Within rev-vdW-DF2, outward diffusion of F at the Ni-terminated δ-Ni2Si(100) surface (axes b < a < c, 1.9 F atoms/nm², from its most stable site up to 2.15 Å deep to that on the surface) (remark: not checked against measurements; the saddle leads to a state with a displaced host atom) is found to have an overall barrier (without zero-point energy) of 0.39 eV.

Within RPBE on rescaled rev-vdW-DF2 geometries, O diffusion into the Si-terminated IrSi(011) surface (a, b, c labelled so that b < a < c, most weakly bound adatom of the O layer at 10.2 atoms per square nanometre (8 per cell), all other adatoms left adsorbed, from the lowest-energy site on the surface to the lowest-energy site no deeper than 2.15 Å) (remark: not checked against measurements; the layer reconstructs the surface, and other reconstructions may be lower; a whole plane shifted sideways, so it may depend on the slab's size; the highest saddle may be that of a move along the surface; the saddle leads to a state with a displaced host atom) is found to have an overall barrier (without zero-point energy) of 2.55 eV.

Within BEEF-vdW on rescaled rev-vdW-DF2 geometries, migration of the C atom deeper into Mo at its (111) surface (carbon at 1.9 atoms per nm², moving from its lowest energy minimum at depths up to 2.15 Å to its lowest at depths of 2.15 to 4.3 Å) (remark: the same calculation in rev-vdW-DF2 missed its lab check) is found to have an overall barrier (without zero-point energy) of 1.62 eV.

The ligand transfer F* + Al(CH3)3 → CH3* + AlF(CH3)2, which hands CH3 to a top Zr atom (originally bonded to 6 F; already with 1 CH3 in place of as many F) on β-phase ZrF$_{4}$(100) (1.54 nm^2 surface supercell) was studied in RPBE//r²SCAN+rVV10 (remark: r2SCAN+rVV10 missed its lab check on barriers; a lower path may exist; a more strongly bound state lies off this path; the product has a lower form), where its overall barrier (largest rise from any state to a later one, desorption included) equals 0.91 eV.

The etch step *Zr + *OH + HBr(g) → *Zr-Br + H2O(g) (HBr turning OH into H2O; once the site has reacted with 1 HBr) on bare m-ZrO$_{2}$($\bar{1}$11) surface (1.33 nm^2 surface supercell) was studied in RPBE//r²SCAN+rVV10 (remark: not checked against measurements; a higher saddle may lie on the way), where its overall barrier (largest rise from any state to a later one, desorption included) equals 0.11 eV.

outward diffusion of N at the Al-terminated γ-TiAl(110) surface (indices of the four-atom cell, 1.5 N atoms/nm², from its most stable site up to 2.15 Å deep to that on the surface) was studied in r²SCAN+rVV10 on rescaled rev-vdW-DF2 geometries (remark: not checked against measurements; the slab may have a lower magnetic state), where its overall barrier (without zero-point energy) equals 2.04 eV.

Within RPBE on rescaled rev-vdW-DF2 geometries, diffusion of subsurface N toward the Ru(10$\bar{1}$0) surface (most weakly bound atom of a 10.1 atoms/nm² N adlayer (7 per cell), the rest remaining adsorbed, from its most stable site at a depth of 2.15–4.3 Å to its most stable subsurface site within 2.15 Å of the surface) (remark: not checked against measurements; the saddle leads to a state with another adatom moved) is found to have an overall barrier (without zero-point energy) of 0.93 eV.

The ligand transfer F* + Zn(CH3)2 → CH3* + ZnF(CH3), which hands CH3 to a top Ga atom (originally bonded to 3 F and 2 O) on fluorinated β-Ga$_{2}$O$_{3}$(010) with 11.6 F/nm² (1.37 nm^2 surface supercell) was studied in rev-vdW-DF2//r²SCAN+rVV10 (remark: r2SCAN+rVV10 missed its lab check on barriers; no saddle was found; the product has a lower form; the surface is metastable, as it has a lower form), where its overall barrier (largest rise from any state to a later one, desorption included) equals 1.77 eV.

The reaction O-H* + O-Zr(NMe2)3* → (O)2Zr(NMe2)2* + HNMe2 (later ligand exchange; following O-H* + Zr(NMe2)4 → O-Zr(NMe2)3* + HNMe2; the grafted Zr is bonded to one O and two OH of the surface) on hydroxylated α-Al$_{2}$O$_{3}$(0001) with 15.3 bridging OH/nm² (periodic surface cell, 1.37 nm²) was studied in HSE06-D3(BJ)//r²SCAN+rVV10 (remark: r2SCAN+rVV10 missed its lab check on barriers; the path ends above the lowest product, and the step's own rise may be far lower), where its overall barrier (largest rise from any state to a later one, desorption included) equals 0.77 eV.

Within HSE06-D3(BJ)//r²SCAN+rVV10, the reaction O-Sc(C5H5)2* + H2O → O-Sc(C5H5)(OH)* + CpH (co-reactant's ligand exchange; following O-H* + ScCp3 → O-Sc(C5H5)2* + CpH; the grafted Sc is bonded to one O and one OH of the surface) on OH-terminated α-cristobalite SiO$_{2}$(101) with 4.9 OH nm⁻² as single silanols (slab area 1.63 nm² per cell) (remark: r2SCAN+rVV10 missed its lab check on barriers; the path ends above the lowest product, and the step's own rise may be far lower) is found to have an overall barrier (largest rise from any state to a later one, desorption included) of 1.37 eV.

Within r²SCAN+rVV10, the reaction O-H* + RuCp2 → O-Ru(C5H5)* + CpH (first ligand exchange) on monoclinic HfO$_{2}$($\bar{1}$11) ALD starting surface with 2.3 terminal hydroxyls and 2.3 bridging hydroxyls (OH) per nm² (periodic surface cell, 1.31 nm²) (remark: this method missed its lab check on barriers; the path ends above the lowest product, and the step's own rise may be far lower; the reference surface relaxed to a lower form) is found to have an overall barrier (largest rise from any state to a later one, desorption included) of 2.96 eV.

oxygen ingress at the Si/Ti-terminated (210) face of TiSi (axes b < c < a, the most weakly bound atom of an adsorbed layer of 10.3 O atoms/nm² (10 per cell), with the others left on the surface, from its most stable site on the surface to that up to 2.15 Å deep) was studied in rev-vdW-DF2 (remark: not checked against measurements), where its overall barrier (without zero-point energy) equals 0.67 eV, its zero-point correction to the barrier equals -0.03 eV and its rate prefactor (300 °C) equals 8e+12 s⁻¹.

Within r²SCAN+rVV10 on rescaled rev-vdW-DF2 geometries, outward diffusion of N at the ferromagnetic Co(0001) surface (the most weakly bound atom of an adsorbed layer of 4.2 N atoms/nm² (2 per cell), with the others left on the surface, from its most stable site 2.15 to 4.3 Å deep to that up to 2.15 Å deep) (remark: not checked against measurements) is found to have an overall barrier (without zero-point energy) of 1.57 eV.

Within ωB97M-V//r²SCAN+rVV10, the ligand transfer F* + SiBr4 → Br* + SiFBr3, which hands Br to a top Al atom (originally bonded to 5 F) on α-AlF3(01-12) at its fivefold site (1.92 nm² cell) (remark: r2SCAN+rVV10 missed its lab check on barriers; a more strongly bound state lies off this path; the ligand ends on another atom) is found to have an overall barrier (largest rise from any state to a later one, desorption included) of 0.49 eV.

migration of the O atom deeper into Pt at its (111) surface (θ_O = 4.2 nm⁻² (2 atoms/cell), least-bound adatom, IS: lowest on-surface minimum, FS: lowest subsurface minimum at depth ≤ 2.15 Å, rest of the adlayer still adsorbed) was studied in RPBE on rescaled rev-vdW-DF2 geometries (remark: not checked against measurements), where its overall barrier (without zero-point energy) equals 1.44 eV.

Within RPBE on rescaled rev-vdW-DF2 geometries, outward diffusion of H at the stepped Rh(211) surface (1.4 H atoms/nm², from its most stable site 2.15 to 4.3 Å deep to that up to 2.15 Å deep) (remark: the same calculation in rev-vdW-DF2 missed its lab check) is found to have an overall barrier (without zero-point energy) of 0.40 eV.

Within BEEF-vdW on rescaled rev-vdW-DF2 geometries, outward diffusion of N at the Si/Ti-terminated Ti5Si3(0001) surface (the most weakly bound atom of an adsorbed layer of 10.4 N atoms/nm² (5 per cell), with the others left on the surface, from its most stable site up to 2.15 Å deep to that on the surface) (remark: not checked against measurements; metastable, as a structure with one of the layer's atoms under the surface lies lower; the highest saddle may be that of a move along the surface) is found to have an overall barrier (without zero-point energy) of 3.22 eV.

near-surface diffusion of O away from the bulk in Al/Ir-terminated IrAl(110) (most weakly bound atom of a 5.9 atoms/nm² O adlayer (3 per cell), the rest remaining adsorbed, from its most stable site at a depth of 2.15–4.3 Å to its most stable subsurface site within 2.15 Å of the surface) was studied in rev-vdW-DF2 (remark: not checked against measurements; a whole plane shifted sideways, so it may depend on the slab's size; the saddle leads to a state with another adatom moved), where its overall barrier (without zero-point energy) equals 0.64 eV and its zero-point correction to the barrier equals -0.01 eV.

The ligand transfer F* + CH3COOH → CH3COO* + HF, which hands CH3COO to a top Hf atom (originally bonded to 6 F) on (100) facet of HfF$_{4}$ (1.52 nm^2 surface supercell) was studied in RPBE//r²SCAN+rVV10 (remark: r2SCAN+rVV10 missed its lab check on barriers; the product has a lower form), where its overall barrier (largest rise from any state to a later one, desorption included) equals 1.23 eV.

Within HSE06-D3(BJ)//r²SCAN+rVV10, the etch step (*Ge)GeBr3 + H(g) → *Ge• + GeHBr3(g) (H• breaking the last Ge-Ge back bond) on Ge(111), with one H on each top Ge atom (1.25 nm² cell) (remark: this method missed its lab check on barriers; no saddle was found; semilocal DFT tends to lower or remove radicals' barriers) is found to have an overall barrier (largest rise from any state to a later one, desorption included) of 0.62 eV.

Within rev-vdW-DF2, migration of the B atom deeper into Cu at its (100) surface (boron at 1.7 atoms per nm², moving from its lowest energy minimum at depths up to 2.15 Å to its lowest at depths of 2.15 to 4.3 Å) (remark: not checked against measurements; a host atom moved far off its site; metastable, as a structure with a displaced host atom lies lower; a whole plane shifted sideways, so it may depend on the slab's size) is found to have an overall barrier (without zero-point energy) of 0.84 eV, a zero-point correction to the barrier of -0.01 eV and a rate prefactor (300 °C) of 5.7e+12 s⁻¹.

N diffusion into the Si-terminated NbSi$_{2}$(10$\bar{1}$2) surface (1.0 N atoms per nm², from the lowest-energy adsorption site to the lowest-energy subsurface site at depth ≤ 2.15 Å) was studied in BEEF-vdW on rescaled rev-vdW-DF2 geometries (remark: not checked against measurements), where its overall barrier (without zero-point energy) equals 1.89 eV.

N out-diffusion at the Al-terminated θ-CuAl$_{2}$(001) surface (most weakly bound atom of a 5.5 atoms/nm² N adlayer (4 per cell), the rest remaining adsorbed, from its most stable site at a depth of 2.15–5 Å to its most stable subsurface site within 2.15 Å of the surface) was studied in r²SCAN+rVV10 on rescaled rev-vdW-DF2 geometries (remark: not checked against measurements), where its overall barrier (without zero-point energy) equals 1.15 eV.

inward migration of N at the mixed Si/Ti-terminated (131) surface of C54-TiSi$_{2}$ (a < b < c setting, N coverage 1.4 nm⁻², inward, lowest-energy surface site → lowest-energy site ≤ 2.15 Å deep) was studied in r²SCAN+rVV10 on rescaled rev-vdW-DF2 geometries (remark: not checked against measurements), where its overall barrier (without zero-point energy) equals 1.50 eV.